First-principles data

[r²SCAN+rVV10] NpBr₄F [I4/m]: abs(m_spin) on Np (SOC) = 1.98 Bohr magnetons, net spin moment μS from a spin-orbit calculation = 1.88 μB per formula unit
[r²SCAN+rVV10] Ag₂PbAuBr₈ [P2/m]: abs(m_spin) on Ag (SOC) = 0.16 Bohr magnetons, net spin moment μS from a spin-orbit calculation = 1.21 μB per formula unit
[DFT (r2SCAN)] U₃NpOs₂ [Cm]: abs(m_spin) on Np (SOC) = 2.22 Bohr magnetons
[r²SCAN+U] NiCrTeO₆ [P3̄1c]: abs(m_spin) on Ni (SOC) = 1.74 Bohr magnetons, abs(m_spin) on Cr (SOC) = 1.76 Bohr magnetons
[DFT (r2SCAN)] HfMnPd₁₄ [P4/mmm]: abs(m_spin) on Mn (SOC) = 4.21 Bohr magnetons, net spin moment μS from a spin-orbit calculation = 5.63 μB per formula unit
[r²SCAN+U] SrMn4Cm3O12 [Pm]: abs(m_spin) on Mn (SOC) = 3.31 Bohr magnetons, Cm-site μ_spin magnitude (incl. SO coupling) = 6.24 Bohr magnetons, net spin moment μS from a spin-orbit calculation = 5.51 μB per formula unit
[DFT (r2SCAN)] CuTa₂O₆ [Pmmm]: abs(m_spin) on Cu (SOC) = 0.66 Bohr magnetons, net spin moment μS from a spin-orbit calculation = 0.50 μB per formula unit
[r²SCAN+rVV10] UIClF [R3m]: abs(m_spin) on U (SOC) = 2.39 Bohr magnetons
[r²SCAN+rVV10] Be₂NpI₈ [C2/m]: abs(m_spin) on Np (SOC) = 3.04 Bohr magnetons
[r²SCAN+U] Fe₂V₃Sb(PO₄)₆ [P1]: abs(m_spin) on Fe (SOC) = 3.50 Bohr magnetons, abs(m_spin) on V (SOC) = 1.51 Bohr magnetons, net spin moment μS from a spin-orbit calculation = 2.00 μB per formula unit
[r²SCAN+rVV10] Cs2RbNpCl6 [P21/c]: abs(m_spin) on Np (SOC) = 3.55 Bohr magnetons, net spin moment μS from a spin-orbit calculation = 3.88 μB per formula unit
[DFT (r2SCAN)] Cs2Ba2PuO6 [C2/m]: abs(m_spin) on Pu (SOC) = 1.91 Bohr magnetons, net spin moment μS from a spin-orbit calculation = 1.87 μB per formula unit
[DFT (r2SCAN)] CaNiPuS₃ [Cmcm]: abs(m_spin) on Ni (SOC) = 0.63 Bohr magnetons, abs(m_spin) on Pu (SOC) = 4.27 Bohr magnetons, net spin moment μS from a spin-orbit calculation = 3.86 μB per formula unit
[r²SCAN+rVV10] Tl3PaU2Te6 [C2/m]: abs(m_spin) on Pa (SOC) = 1.26 Bohr magnetons, abs(m_spin) on U (SOC) = 2.62 Bohr magnetons
[DFT (r2SCAN)] Sr2GdTaO6 [C2/m]: abs(m_spin) on Gd (SOC) = 6.81 Bohr magnetons, net spin moment μS from a spin-orbit calculation = 6.97 μB per formula unit
[r²SCAN+rVV10] Ce₂Pb₃Bi₃ [Pmmm]: abs(m_spin) on Ce (SOC) = 1.08 Bohr magnetons